Simulation summary

| Compound | Symmetry | Case | experiment | Theory | Remark | Result |
|---|---|---|---|---|---|---|
| ordered AgI0.75Br0.25 | I-42m | - | - | SevenNet-0 (machine-learned potential) | without LO-TO splitting | ω_max(Γ) 107 cm⁻¹ |
| VPt3 | Pm-3m | +3% uniaxial strain along [001], other dimensions held | unstrained VPt3 (phase not stated): ordered moment 1 μB (for V, 1.7 K, atomically ordered) | DFT-r2SCAN | - | average DOS within approximately ±0.2 eV of the Fermi level 0.942 states/eV per atom; Fermi-surface average of vF 2.873 10⁵ m/s; spin polarisation near the Fermi level 58.35 %; maximum local spin moment 1.773 μ_B; strain-induced change in total energy 14.39 meV per atom; σ_uniaxial (tensile > 0) 9.999 GPa |
| barium silver silicide (BaAgSi6) | P4/mmm | - | - | PET-OMat-S (machine-learned potential) | without LO-TO splitting | ω_max(Γ) 393 cm⁻¹ |
| ordered Hf0.5Zr1.5Mo3Cr | R3m | - | - | DFT-PBEsol | - | bulk modulus B0 202 GPa |
| cesium silver telluride (Cs3AgTe) | P6_3/m | uniaxially strained by -1.5% along [0001], zero transverse strain | - | DFT-r2SCAN | - | avg. NN distance rNN 3.429 angstrom; shortest bond length from Cs to its first coordination sphere 3.497 angstrom; longest Cs–X distance (X = first-shell neighbor) 3.928 angstrom |
| Cd3GeN | Pm-3m | - | - | DFT-r2SCAN | - | average volume per atom 19 Å³/atom |
| intermetallic W3Ti | Pmm2 | - | - | DFT-r2SCAN | - | average volume per atom 16 Å³/atom |
| Ge2BiSbTe5 | Cm | - | - | PET-MAD-S 1.6 (machine-learned potential) | - | formation enthalpy -0.1 eV atom⁻¹ |
| titanium rhodium arsenide (TiRhAs) | F-43m | - | - | MS2 | - | mh* (harmonic average over directions) 0.580 m₀ |
| tantalum vanadium nitride (Ta3V3N4) | P4mm | - | - | DFT-PBEsol | - | lowest optical-branch frequency at the BZ center (negative for an imaginary mode) 63.92 cm⁻¹; phonon contribution to the basal-plane electrical resistivity at 300 K 25.15 μΩ-cm; phonon-limited electrical resistivity ρc at 300 K 62.13 μΩ-cm; electron-phonon coupling parameter 0.564; electron mean free path at 300 K 4.641 nm |
| Sn3S2Se2Te2 | P3m1 | - | - | PET-OMAD-S (machine-learned potential) | doubtful: it includes the strain energy of another functional's geometry | formation enthalpy -0.2 eV atom⁻¹ |
| ordered Mg0.25Cd0.5Zn0.25Te | R3m | - | - | DFT-PBEsol | - | elastic tensor component C13 27.95 GPa; elastic tensor component C33 71.03 GPa; elastic tensor component C44 12.45 GPa; Voigt-Reuss-Hill Poisson ratio ν_VRH 0.341; vL (polycrystal) 3.394 km s⁻¹; vt (polycrystal) 1.667 km s⁻¹ |